DyAgSi [P-62m, #189]
functional: r2SCAN meta-GGA
remark: 4f moments left out
net spin moment: 0.00 Bohr magnetons per atom

TaNb2Au [P42/mmc, #131]
functional: r2SCAN meta-GGA
remark: the magnetic order is undecided
net spin moment: 0.13 Bohr magnetons per atom

MgZrO3 [R3c, #161]
functional: HSE06 hybrid DFT
net spin moment: 0.00 Bohr magnetons per atom

ScRhGe [P-62m, #189]
functional: r2SCAN meta-GGA
net spin moment: 0.00 Bohr magnetons per atom

CdBe3S4 [R3m]
functional: HSE06 hybrid DFT
net spin moment: 0.00 Bohr magnetons per atom

Ag2HgGeTeSe3 [Cm]
functional: r²SCANh
net spin moment: 0.00 Bohr magnetons per atom

B20 NiSi [P213]
functional: DFT (PBEsol)
net spin moment: 0.00 Bohr magnetons per atom

SrAu3Al4 [P4/mmm, #123]
functional: r2SCAN meta-GGA
net spin moment: 0.00 Bohr magnetons per atom

Li2SrSiTe4 [I-42m, #121]
functional: r2SCAN meta-GGA
net spin moment: 0.00 Bohr magnetons per atom

Y2SiTe [R-3m, #166]
functional: r2SCAN meta-GGA
net spin moment: 0.00 Bohr magnetons per atom

CsNaS [P4/nmm, #129]
functional: r²SCAN+rVV10
net spin moment: 0.00 Bohr magnetons per atom

Sr2CuGa3 [P6/mmm]
functional: r2SCAN meta-GGA
net spin moment: 0.00 Bohr magnetons per atom

CsAgThS3 [Cmcm, #63]
functional: r²SCAN+rVV10
net spin moment: 0.00 Bohr magnetons per atom

Li2Ni12P7 [P-6, #174]
functional: r²SCAN+rVV10
net spin moment: 0.00 Bohr magnetons per atom

CuCd2BSe4 [I-4, #82]
functional: HSE06 hybrid DFT
net spin moment: 0.00 Bohr magnetons per atom

alpha-KGdW2O8
functional: r²SCAN+U
remark: the magnetic order is undecided
net spin moment: 0.00 Bohr magnetons per atom

ordered Hf0.5Ti0.5C [R-3m, #166]
functional: r2SCAN meta-GGA
net spin moment: 0.00 Bohr magnetons per atom

NaSm3Ti2Sb2O14 [P2/c, #13]
functional: r2SCAN meta-GGA
remark: 4f moments left out
net spin moment: 0.00 Bohr magnetons per atom

SmAg3Te3 [R-3, #148]
functional: r²SCAN+rVV10
remark: 4f moments left out
net spin moment: 0.00 Bohr magnetons per atom

NaMgBO3 [C2/m, #12]
functional: r2SCAN meta-GGA
net spin moment: 0.00 Bohr magnetons per atom

NaLiMgCl4 [Imma]
functional: HSE06 hybrid DFT
net spin moment: 0.00 Bohr magnetons per atom

rock-salt PrN [Fm-3m]
functional: r²SCAN+rVV10
remark: 4f moments left out
net spin moment: 0.00 Bohr magnetons per atom

Ru5Si3 [Pbam, #55]
functional: r2SCAN meta-GGA
net spin moment: 0.00 Bohr magnetons per atom

HfZrMo4 [F-43m]
functional: r2SCAN meta-GGA
net spin moment: 0.00 Bohr magnetons per atom